Computed values

When a (100)-oriented surface of tetragonal Pt8Ni (I4/mmm) (slab thickness = 12.3 Å) is calculated with HSE06 (remark: doubtful: it includes the strain energy of another functional's geometry), the surface energy σ is 1.88 J m⁻².

We ran GGA-PBEsol on a neutral V_Zn center in orthorhombic ScPtZn (Cmcm) (36-atom supercell, referenced to the pure elements) and found that its formation enthalpy is 1.54 eV.

When a neutral In_S center in cubic Sc3InS (Pm-3m) (supercell size: 40 atoms) is calculated with r²SCAN, the D(E) averaged from about 0.4 eV below to about 0.4 eV above EF is 0.531 states/eV per atom.

We ran GGA-PBEsol on ZrTiN (C2/m) and found that its D(E) averaged from about 0.4 eV below to about 0.4 eV above EF is 0.719 states/eV per atom.

When ZrMn6AlInSn4 (P-6m2) is calculated with GGA-PBEsol, the calculated bandgap energy is 0.00 eV.

We ran HSE06 on a (110)-oriented surface of cubic Mn2As (F-43m) (slab thickness = 3.9 Å) and found that its calculated bandgap energy is 0.00 eV.

When a (100)-oriented surface of CrB-type ScGa (slab thickness = 4.0 Å) is calculated with GGA-PBEsol, the electron work function is 3.48 eV.

We ran r²SCAN on orthorhombic Ti2CoNiGe2 (Pmc2_1) and found that its D(E) averaged from about 0.4 eV below to about 0.4 eV above EF is 0.680 states/eV per atom.

When a (110)-oriented film of ZrRhCuIn (~9 Å thick, outermost Cu replaced by Ag) is calculated with LDA, the electron work function is 4.08 eV.

When monoclinic SrCaMg5Ag (Pm) is calculated with GGA-PBEsol, the atomic volume is 26.3 A^3/atom.

When a (10-10)-oriented surface of rhombohedral Sn3BiTe4 (R-3m) (slab thickness = 5.3 Å) is calculated with LDA, the calculated bandgap energy is 0.00 eV.

We ran r2SCAN+rVV10 on a Zr_Nb center (site 2 of 3) in orthorhombic Nb5Cr (Cmmm) (dopant: Zr, 10%) and found that its D(E) averaged from about 0.4 eV below to about 0.4 eV above EF is 1.237 states/eV per atom.

When the (11-20) surface of SrPuO4 (R-3m) (5.8 Å film) is calculated with GGA-PBEsol, the surface energy σ is 0.79 J m⁻².

We ran r²SCAN on the (10-10) surface of YAuO2 (P63/mmc) (6.1 Å film) and found that its surface energy σ is 0.79 J m⁻².

When W5Mo3 (R32) is calculated with r²SCAN (remark: doubtful), the D(E) averaged from about 0.2 eV below to about 0.2 eV above EF is 0.353 states/eV per atom.

We ran r²SCAN on monoclinic Rh7Al3 (C2/m) and found that its unit-cell parameter a is 13.26 angstrom, its lattice parameter b is 4.084 angstrom, its cell length c is 5.206 angstrom, its D_calc is 9.762 g/cc, its mean NN distance is 2.509 angstrom and its cell angle beta (conventional cell) is 104.8 degrees.